First-principles data

r2SCAN gives MnPd6Pt5 (Cmmm) a states at the Fermi level per eV per atom of its element (Mn 3d) of 0.28, a states at the Fermi level per eV per atom of its element (Pd 4d) of 1.31 and a states at the Fermi level per eV per atom of its element (Pt 5d) of 1.36.

r2SCAN gives Y6NiRu (Pmc2_1) a states at the Fermi level per eV per atom of its element (Y 4d) of 1.13, a states at the Fermi level per eV per atom of its element (Ni 3d) of 0.38 and a states at the Fermi level per eV per atom of its element (Ru 4d) of 0.42.